Calculated properties

At the BEEF-vdW level, the (100) face of tetragonal ZrPd₂Al₅ in I4/mmm, tetragonal (8.2 Å thick film) shows a workfunction of 4.7 eV.
At the r²SCAN+rVV10 level, the (100) face of tetragonal Mg₄PdAl in I422, tetragonal (16.8 Å thick film) shows a workfunction of 3.6 eV.
At the rVV10 level, a free-standing 2D crystal of rhombohedral ErHCl in R3̄m, rhombohedral (layer count 2) shows a workfunction of 4.5 eV.
At the LDA level, the (100) face of monoclinic Ti₂TaW₂Mo₄ in C2/m, monoclinic (19.1 Å thick film) shows a workfunction of 4.1 eV.
At the PBEsol level, the (110) face of tetragonal MgY₂Sc in P4/mmm, tetragonal (12.4 Å thick film) shows a workfunction of 3.1 eV.
At the r²SCAN level, the (101) face of tetragonal Ir₃Ga₂Al in P4/mmm, tetragonal (8.6 Å thick film) shows a workfunction of 4.2 eV.
At the PBEsol level, the (110) surface of Zr2MoCu in P4/mmm (9.4 Å film) shows a workfunction of 4.3 eV.
At the PBEsol level, a (100)-cut slab of TiMn₂Ga₃ (film thickness ca. 8 Å, Miller indices {110} in the underlying tetragonal lattice, Zn substitution at the outermost Ga positions) (remark: doubtful) shows a workfunction of 4.3 eV.
At the BEEF-vdW level, the (001) surface of Cs2AgCl in Cmcm (19.5 Å film) shows a workfunction of 2.2 eV.
According to HSE06, a (110)-cut slab of SrFeN₂ (around 9 Å in thickness, indices relative to the ordered structure's axes, outermost N exchanged for P) has a workfunction of 3.1 eV.
At the r²SCAN level, the (001) face of orthorhombic CoNiSi in Pnma, orthorhombic (7.0 Å thick film) shows a workfunction of 4.6 eV.
According to PBEsol+D3(BJ)-ATM, the (001) face of cubic Ba₂P in Fd3̄m, cubic (13.1 Å thick film) has a workfunction of 2.3 eV.
According to PBEsol, the (001) surface of V4Rh in C2/m (15.7 Å film) has a workfunction of 3.9 eV.
Measurements on GaSb (zincblende, F-43m) find a work function of 4.76 eV. At the PBEsol level, the (001) face of tetragonal GaSb in P4₂/mnm, tetragonal (6.5 Å thick film) (remark: doubtful) shows a workfunction of 4.7 eV.
According to HSE06, the (100) face of tetragonal WRh₂Cu in I4/mmm, tetragonal (7.7 Å thick film) has a workfunction of 4.8 eV.
According to vdW-DF-cx, As replacing S in a sheet of Cu₂VS₄ (1 out of 16) (remark: doubtful) has a workfunction of 5.8 eV.
According to LDA, the (110) surface of AgCu5 in P4/mmm (3.7 Å film) has a workfunction of 4.8 eV.
According to WC, the (001) face of tetragonal WRu₂ in I4₁/amd, tetragonal (5.9 Å thick film) has a workfunction of 4.7 eV.
At the r²SCAN level, the (100) face of orthorhombic SrCa₂Zn₂ in Cmmm, orthorhombic (6.6 Å thick film) shows a workfunction of 2.7 eV.
At the HSE06 level, a (112̄0)-cut slab of W₂Al (~13 Å thick ({110} of the parent cubic lattice), outermost Al replaced by Cu) shows a workfunction of 4.9 eV.
At the r²SCAN level, the (10-10) surface of Ca3Au2AgIn3 in P-62m (13.7 Å film) shows a workfunction of 3.1 eV.
At the r²SCAN level, a (100)-cut slab of Mg₂Ir₃Zn₆ (thickness t ≈ 9 Å (ordered-cell indices)) shows a workfunction of 4.0 eV.
At the r²SCAN level, the (311) face of L12 TaIr₃ in Pm3̄m, cubic (4.7 Å thick film) shows a workfunction of 4.9 eV.
At the BEEF-vdW level, the (100) face of tetragonal IrCo₅Ni in I4mm, tetragonal (6.3 Å thick film) shows a workfunction of 4.7 eV.